First-principles data

According to PBEsol on HSE06 geometries, Ir incorporated on the Si sublattice (Ir$_{Si}$) in α-quartz SiO$_{2}$ (space group No. 154) (charge +2, spin 1/2, about C2 symmetry, nucleus: Ir with 4 O at 1.77 to 1.80 Å, part of the defect and with the most spin) (remark: transition-metal guests' couplings missed their lab check; the orbital term is left out, and may be large; the isotropic part lacks core polarization) has an axial ¹⁹³Ir hyperfine coupling b (A∥ = a + 2b) of -16.0 MHz.
At the PBEsol on HSE06 geometries level, Ir on Ga's site in InGaZnO4 (space group P2/m) (Ga and Zn ordered in rows, charge +1, spin 1/2, about Cs symmetry, nucleus: Ir with 5 O at 1.89 to 2.06 Å, part of the defect and with the most spin) (remark: transition-metal guests' couplings missed their lab check; the orbital term is left out, and may be large; the isotropic part lacks core polarization) shows an axial ¹⁹³Ir hyperfine coupling b (A∥ = a + 2b) of -23.3 MHz.